DFT results

DFT (r2SCAN) predicts that C2CaK2O6 (space group R-3m, rhombohedral) has a one-dimensional r.m.s. amplitude of vibration of potassium atoms at 298 K of 0.128 Å, a one-dimensional r.m.s. amplitude of vibration of calcium atoms at 298 K of 0.093 Å, a one-dimensional r.m.s. amplitude of vibration of carbon atoms at 298 K of 0.097 Å and a one-dimensional r.m.s. amplitude of vibration of oxygen atoms at 298 K of 0.127 Å. DFT (r2SCAN) predicts that Ag6O8SeSi (space group I4_1/amd, tetragonal) has a volume per atom of 14.0 Å³/atom.